Simulation summary

amorphous 10:1:1 indium-gallium-zinc oxide, O atom (bonded to 3 In; 2.97 Å from the defect) at two interstitial H from a split H2 (charge 0; as one H on metal and a hydroxyl; the metals nearest to either H are In at 1.9 Å, In at 2.0 Å, In at 2.5 Å, In at 2.6 Å and In at 2.7 Å) / DFT (r2SCAN) (remark: not checked against measurements; a learned potential made the glass; with the core hole its sign may differ) / initial-state O 1s core-level binding energy shift relative to the O average in the defect-free film -0.26 eV / change in the atom's initial-state O 1s binding energy on introducing the defect 0.04 eV